Computed values

monoclinic ordered Sn0.5Ge0.5Se in #6, -1.5% [010] uniaxial strain
functional: DFT (LDA)
hole mass (harmonic mean over directions): 0.329 m_e

monoclinic Al4Ga2InSc3P10 in #5
functional: DFT-PBEsol
hole mass (harmonic mean over directions): 0.797 m_e